DFT results

| compound | space group | case | method | remark | result |
|---|---|---|---|---|---|
| Co8Zn | I4/mmm | (100) surface, ending in half a plane of Co2Zn over 3 Co | r2SCAN | - | tensile surface stress averaged over directions 1.9 N/m |
| Ga2SSi | I-42d | Gd substitutional on Ga, growth conditions most conducive to defect formation | r2SCAN with HSE06 band edges | further charges may be stable | formation energy with Fermi level in mid gap 2.86 eV |
| GaInO4Zn | P2/m | F-Hf pair (F_O–Hf_In), ordered alloy | PBE0 | - | binding energy (positive if they attract) (F_O(+1) + Hf_In(+1) → F_O–Hf_In(+2)) -0.13 eV |
| C15 Al2U | - | (100) facet, terminated by half a layer of U, with 2 Al beneath | r2SCAN | - | moment within spheres of topmost atoms (U) 2.71 μB |